With r²SCAN on r²SCAN+rVV10 geometries, we obtain for a C atom (in C2H6Si; bonded to 3 H and Si; one of 2 alike) of the adsorbed product of the step O-H* + O-SiMe2(NMe2)* → (O)2SiMe2* + HNMe2 (earlier: SiMe2(NMe2)2 binds at O-H and loses NMe2 as HNMe2) on amorphous SiO2 with 4.1 OH per nm² (coverage 0.69 per nm²) (remark: one small patch, and a learned potential made the glass; the surface is metastable, as it has a lower form; the product may have lower forms) a Bader charge of C (ground state) of -0.81 e, a Bader charge of C (with the core hole, counting its charge) of -1.41 e, an adsorbate's gain of Bader electrons with the core hole (which overstates the charge transfer) of 0.11 and a range of the initial-state C 1s shifts over the like atoms (highest less lowest) of 0.22 eV.
Calculations on gaseous TiHF2⁺ (singlet, cation of: difluorohydridotitanium) with ωB97X-D3(BJ) yield a harmonic wavenumber (mode 1 of 6 in ascending order) of 203 cm-1, a harmonic wavenumber (mode 2 of 6 in ascending order) of 377 cm-1, a harmonic wavenumber (mode 3 of 6 in ascending order) of 567 cm-1, a harmonic wavenumber (mode 4 of 6 in ascending order) of 864 cm-1, a harmonic wavenumber (mode 5 of 6 in ascending order) of 908 cm-1 and a harmonic wavenumber (mode 6 of 6 in ascending order) of 1963 cm-1.
Calculations on thermal ALD of Ru on Ru(0001) from Ru(cymene)(tmm), then chd (doses: 10 Pa for 2 s then 100 Pa for 10 s, with 5 s purges, chd: 1,3-cyclohexadiene, cymene: p-cymene, tmm: trimethylenemethane) with a mean-field microkinetic model on RPBE//rev-vdW-DF2 (worse than guessing on published processes) (remark: this model missed its lab check; the model has no sink for the precursor's carbon, so any that stays limits growth; no growth of Ru; that may be false, as this functional puts deposition too far uphill) yield a net Ru growth per cycle (100 °C) of 0.00 atoms/nm².
With r2SCAN, we obtain for a Ga atom (bonded to 4 O; 2.68 Å from the defect) at an O vacancy holding one H (charge +1; as H on metal; the missing O was bonded to 1 In and 3 Ga; nearest metals Ga at 1.8 Å, In at 2.0 Å, Ga at 2.5 Å, Ga at 2.7 Å and Ga at 3.0 Å) in a-InGaO (In:Ga = 1:1) (remark: such values missed their lab check; a learned potential made the glass) a quadrupole coupling C_Q of ⁷¹Ga of 18.7 MHz and a field-gradient asymmetry η of 0.61.
Calculations on an O atom (bonded to 3 In and 1 Zn; 3.65 Å from the defect) at an O vacancy (charge +2; the missing O was bonded to 3 In and 1 Zn; nearest metals In at 2.4 Å, In at 2.4 Å, In at 2.4 Å, Zn at 2.9 Å and In at 3.2 Å) in amorphous In-Ga-Zn oxide (In:Ga:Zn = 3:1:2) with r2SCAN (remark: not checked against measurements; a learned potential made the glass; without the cell's charged background, about 0.2 eV higher per unit of positive charge; with the core hole its sign may differ) yield an initial-state O 1s binding-energy shift (relative to its element's mean in the defect-free film) of -0.31 eV and an initial-state O 1s binding-energy shift (relative to the same atom without the defect) of -0.26 eV.
With LAK, we obtain for Y5Si3C in #193 (r2SCAN lattice parameters and atomic positions) a mean Fermi velocity of 2.40 ×10⁵ m/s.
With ωB97X-D3(BJ), we obtain for gaseous BH2F (name: fluoroborane) a zero-point energy of 0.615 eV.
With DD-PBE0 on r²SCAN geometries, we obtain for an additional In atom in porous low-k organosilicate (SiCOH) containing two CH3 groups for every three Si (+1 charge state, Fermi level at the middle of the gap, averaged over supercells using the most stable site in each) (remark: not checked against measurements; the glass is a bond-switching model) a solution energy (against a free In atom) of -2.01 eV.
With optB88-vdW//rev-vdW-DF2, we obtain for the CO2/Mo(110) adsorption system (remark: the same calculation in rev-vdW-DF2 missed its lab check) an adsorption energy (negative if bound) of -1.54 eV and a formation energy (against H2O(g), CH4(g) and H2(g)) of 0.33 eV.
Calculations on the gas-phase dissociative ionization e⁻ + APTES → Si(OEt)3 + NH2CH2CH2CH2⁺ (rearranged) + 2 e⁻ (parent molecule: (3-aminopropyl)triethoxysilane) with ωB97M-V//ωB97X-D3(BJ) (remark: not checked against measurements) yield a thermochemical threshold energy at 0 K of 9.86 eV.
Calculations on the gas-phase dissociative ionization e⁻ + GaMe(NMe3) → GaMe⁺ + NMe3 + 2 e⁻ with ωB97M-V//ωB97X-D3(BJ) (remark: not checked against measurements) yield a thermochemical threshold energy at 0 K of 8.26 eV.
With r²SCAN+rVV10, we obtain for magnesium- and oxygen-doped cubic rocksalt AlN (2.08% of cation sites and 2.08% of anion sites, respectively) (σ = 0, single SQS configuration, Al47MgN47O) a mean Bader charge of Al of 2.55 e, a mean Bader charge of Mg of 1.72 e, a mean Bader charge of N of -2.54 e and a mean Bader charge of O of -1.80 e.
With r²SCAN on HSE06 geometries, we obtain for the H_{i}–N_{O} pair in HfSiO4 in #141 (spin-1/2 center with charge +1 and roughly C1 symmetry) (remark: this charge is never the stable one) a net spin on all the H atoms of 0.03 electrons, a net spin on all the Hf atoms of 0.00 electrons, a net spin on all the N atoms of 0.70 electrons, a net spin on all the O atoms of 0.27 electrons and a net spin on all the Si atoms of -0.01 electrons.
Calculations on a Ga atom (neighbours O at 1.83, 1.88 and 1.95 Å; H at 1.57 and 1.98 Å; nearest metal Zn at 3.02 Å; 1.57 Å from the defect) at an O vacancy holding two H (charge 0; as two H on metals; the missing O was bonded to 3 Ga; nearest metals Ga at 1.8 Å, Ga at 2.0 Å, Ga at 2.4 Å, Ga at 2.8 Å and Zn at 3.2 Å) in amorphous InGaZnO_x (In/Ga/Zn molar ratio 1/4/1) with LAK on r²SCAN geometries (remark: such values missed their lab check; a learned potential made the glass) yield a quadrupole coupling C_Q of ⁷¹Ga of -19.6 MHz and a field-gradient asymmetry η of 0.80.
Calculations on a 3-atom Ti cluster on bare β-Si3N4(0001) (lowest form found, including any reaction with the surface) with r²SCAN+rVV10 (remark: this method missed its lab check; it reacts with the surface, and a lower structure may well be missing; the surface is metastable, as it has a lower form) yield a binding energy per atom against isolated adatoms (positive if bound) of -0.35 eV, an energy per atom relative to the bulk metal of -1.14 eV and a binding energy per atom against free atoms (positive if bound) of 6.01 eV.
Calculations on Li_{Zr} in monoclinic ZrO2 with HSE06 (remark: a further charge may be stable) yield a highest stable charge of 1 e and a lowest stable charge of -3 e.
Calculations on AlH3* dissociation to AlH2* + H* at the (110) surface of tungsten with harmonic transition-state theory on r²SCAN+rVV10//rev-vdW-DF2 (remark: the same calculation in rev-vdW-DF2 missed its lab check on barriers) yield a log10 of the forward rate constant in s⁻¹ (200 °C) of 12.9, a log10 of the forward rate constant in s⁻¹ (300 °C) of 12.9, a log10 of the forward rate constant in s⁻¹ (400 °C) of 12.9, a log10 of the backward rate constant in s⁻¹ (300 °C, per site at unit coverages) of 10.8 and a log10 of the reaction probability per collision from the gas (300 °C) of 0.0.
With ωB97M-V//ωB97X-D3(BJ), we obtain for the gas-phase ion-pair formation e⁻ + WO2(NMe2)2 → WO2(NMe2)⁻ + NMe2⁺ + e⁻ (remark: not checked against measurements; a ground state's spin is unsure; the ion is taken intact, though it has a lower isomer) a thermochemical threshold energy at 0 K of 10.81 eV.
Calculations on an O atom (bonded to 1 In, 1 Ga and 1 Zn; 2.87 Å from the defect) at an O vacancy holding two H (charge 0; as two H on metals; the missing O was bonded to 2 In, 1 Ga and 1 Zn; nearest metals In at 2.1 Å, Zn at 2.2 Å, Ga at 2.3 Å, In at 2.6 Å and Zn at 3.0 Å) in amorphous InGaZnO4 with r2SCAN (remark: such values missed their lab check; a learned potential made the glass) yield a quadrupole coupling C_Q of ¹⁷O of 5.31 MHz and a field-gradient asymmetry η of 0.77.
Calculations on the gas-phase dissociative ionization e⁻ + CaMe2 → CaMe⁺ + CH3 + 2 e⁻ with CCSD(T)//ωB97X-D3(BJ) (remark: not checked against measurements) yield a thermochemical threshold energy at 0 K of 7.70 eV.
With r2SCAN, we obtain for an In atom (bonded to 5 O; to 6 O without the defect; 3.97 Å from the defect) (the lower in shift of 2 such) at an O vacancy (charge +2; the missing O was bonded to 2 In and 2 Ga; nearest metals Ga at 2.2 Å, In at 2.3 Å, In at 2.5 Å, Ga at 2.8 Å and Zn at 3.3 Å) in amorphous In-Ga-Zn oxide (In:Ga:Zn = 4:1:1) (remark: not checked against measurements; a learned potential made the glass; includes a lasting rearrangement of the glass; without the cell's charged background, about 0.2 eV higher per unit of positive charge; with the core hole its sign may differ) an initial-state In 1s binding-energy shift (relative to its element's mean in the defect-free film) of -0.01 eV and an initial-state In 1s binding-energy shift (relative to the same atom without the defect) of 0.32 eV.
Calculations on the reaction [C5H7O2]* + Ru(tmm)(CO)3 → [C5H7O2]Ru(tmm)(CO)2* + CO (Ru(tmm)(CO)3 = tricarbonyl(trimethylenemethane)ruthenium) at a full inhibitor layer of acetylacetone (enol) (bound by Hacac + OH* → C5H7O2* + H2O; 2.0 per nm²), less one molecule per cell, on amorphous TiO2 with 4.1 OH/nm² (A = 1.46 nm², P = 10 Pa) with transition-state theory on rev-vdW-DF2//r²SCAN+rVV10 (remark: not checked against measurements; an unconfirmed saddle; one patch of a glass that a learned potential made; with estimated vibrations) yield a log10 of the net rate per site in s⁻¹, ignoring competing reactions (150 °C) of -18.1, a log10 of the net rate per site in s⁻¹, ignoring competing reactions (250 °C) of -14.8 and a log10 of the net rate per site in s⁻¹, ignoring competing reactions (350 °C) of -12.6.
With PW6B95-D3(BJ)//ωB97X-D3(BJ), we obtain for the protolytic elimination of HF from GaF3 + HCOOH to form Ga(HCOO)F2 in the gas phase (remark: the same calculation in ωB97M-V missed its lab check on activation energies; the saddle lies below the separated products) an activation enthalpy at 298 K (from separated reactants, singlet path) of -60.5 kJ/mol.
Calculations on the removal of one surface atom as CuBr2(g) on Br-adsorbed Cu(111) (θ = 9.1 Br/nm², initially adsorbate-free surface) (periodic surface cell, 0.66 nm² in area) with r²SCAN+rVV10 (remark: not checked against measurements; a rebuilt layer, which a real surface needn't reach; an upper bound) yield a removal energy (at the easiest site found, with any ligands taken from the surface) of 1.23 eV.
Calculations on Zn on Al's site in alpha-Al2O3 in R-3c (charge 0, spin 1/2, about C1 symmetry, nucleus: O with 3 Al at 1.85 to 1.96 Å and 1 Zn at 1.92 Å, 3.94 Å from the atom with the most spin) with DD-PBE0 on HSE06 geometries yield an isotropic ¹⁷O hyperfine coupling a of -27.8 MHz, an axial ¹⁷O hyperfine coupling b (A∥ = a + 2b) of -27.1 MHz, a quadrupole coupling eQVzz/h of ¹⁷O of -3.95 MHz and a net spin on the atom (in its Voronoi cell) of 0.157 electrons.
Calculations on gas-phase negative ion formation via e⁻ + MoO2ClBr → MoO2Br⁻ + Cl with B2GP-PLYP-D3(BJ)//ωB97X-D3(BJ) (remark: not checked against measurements; a ground state's spin is unsure) yield a thermochemical threshold energy at 0 K of 2.02 eV.
Calculations on vacant O site near the boundary between non-crystalline Al2O3 and non-crystalline In3GaZn2O8 (a-In3GaZn2O8 side, 2.3 Å from interface 1, local coordination 2 Ga + 1 Zn) with r2SCAN (remark: one site in one model; a metastable level in HSE06; the glass itself may hold the carrier; not converged with the cell's size; the same calculation in HSE06 missed its lab check) yield a transition level above valence band of amorphous In3GaZn2O8 (+1/0) of 1.06 eV.
Calculations on an N dangling bond (backed by two Si and one Al) near the interface of Si3N4 on the polar faces of Al0.25Ga0.75N (1.2 Å into the amorphous Si3N4 from interface 1, the metal face, (0001), of Al0.25Ga0.75N against Si3N4, total charge 0, reaction: N-H + H′2 → N-H′ + HH′) with r2SCAN (remark: one path at one site in one model; an end point may not be fully relaxed; more than one step, with one saddle converged; the path dips below its end; not checked against measurements) yield a reverse barrier of 1.21 eV.
Calculations on one Kr atom in porous organosilicate glass (SiCOH) with two methyl groups to three Si (modelled as Si27C18O45H54) (at one cell's bottleneck, centred 3.04 Å from the nearest atom of the undisturbed glass, closest contact Kr to H 3.08 Å) with r²SCAN on r²SCAN+rVV10 geometries (remark: not checked against measurements; the glass is a bond-switching model; what the saddle joins is unconfirmed; a lower path may be missing; the top is approximate, as no saddle converged) yield a barrier to permeation (highest point of the easiest path through the glass, relative to the free gas) of -0.02 eV and a barrier to diffusion (highest point of the easiest path through the glass, relative to the lowest site) of 0.05 eV.
Calculations on CH3C(O)CHC(CH2)O* → CH2C(O)CHC(CH2)O* + H* on the Ni/Si-terminated NiSi(010) surface (lattice parameters b < a < c) with harmonic transition-state theory on optB88-vdW//rev-vdW-DF2 (remark: the same calculation in rev-vdW-DF2 missed its lab check on barriers) yield a log10 of the forward rate constant in s⁻¹ (200 °C) of 3.7, a log10 of the forward rate constant in s⁻¹ (300 °C) of 5.3, a log10 of the forward rate constant in s⁻¹ (400 °C) of 6.4 and a log10 of the backward rate constant in s⁻¹ (300 °C, per site at unit coverages) of 5.0.
Calculations on H_i defect in amorphous In-Ga oxide, cation ratio In:Ga = 2:1 with HSE06 + transition-state theory with r²SCAN prefactors (remark: a learned potential made the glass; the activation energy is too high, to judge by measurements) yield a standard deviation over samples of the activation energy of the defect's diffusivity (charge +1, 100 to 400 °C) of 0.13 eV.
With HSE06, we obtain for In_{Hf} in monoclinic HfO2 in #14 (charge 0, spin 1/2, about C1 symmetry, nucleus: O with 2 Hf at 2.03 to 2.08 Å and 1 In at 2.09 Å, 2.72 Å from the atom with the most spin) (remark: a lower, rearranged state exists) an isotropic ¹⁷O hyperfine coupling a of -6.32 MHz, an axial ¹⁷O hyperfine coupling b (A∥ = a + 2b) of -5.27 MHz, a quadrupole coupling eQVzz/h of ¹⁷O of -2.56 MHz, a field-gradient asymmetry η of 0.73, a net spin on the atom (in its Voronoi cell) of 0.029 electrons and a net s spin on the atom (in its PAW sphere) of 0.001 electrons.